1. MgPd2Ag (space group P4/mmm): r2SCAN lattice parameter a 4.160 angstrom, c-axis length 3.655 angstrom
2. InAl3PAs3(11-20) (space group P3m1), 4.0 Å thick layer: HSE06 surface energy 0.6 J/m^2
3. Ca5Sn2Sb (space group Fmmm), In on the Sn site, 1 out of 8: SevenNet-l3i5 (machine-learned potential) substitution energy E_sub 0.6 eV
4. ordered Hf0.5Zr0.5Ge (space group Pmc2_1): TM theoretical bandgap 0.0 eV
5. Rh8Ni(110) (space group I4/mmm), 11.3 Å thick layer: PBEsol surface energy 2.8 J/m^2
6. Sr2Ag4BiSb3 (space group C222): r2SCAN density of states N(E) averaged over approximately EF ± 0.4 eV 0.233 states/eV per atom
7. K2UO4(001) (space group I4/mmm), 6.6 Å thick layer: r2SCAN+D3(BJ)-ATM surface energy 0.3 J/m^2
8. BaZn (space group P63/mmc), (10-10) surface, 12.0 Å film: HSE06 (remark: doubtful: it includes the strain energy of another functional's geometry) surface energy 0.5 J/m^2
9. In3Ga2PAs4 (space group Cm), (010) surface, 4.2 Å film: LDA electron affinity (EA) 3.7 eV
10. TaV2Co5(100) (space group I4/mmm), 9.0 Å thick layer: r2SCAN (remark: doubtful: it includes the strain energy of another functional's geometry) surface energy 3.2 J/m^2
11. Sr2ZrAlO6 (space group Fm-3m): optB88-vdW density of states N(E) averaged over approximately EF ± 0.4 eV 0.472 states/eV per atom
12. SrNiO3(10-10) (space group P6_3mc), 9.3 Å thick layer: r2SCAN IP 4.5 eV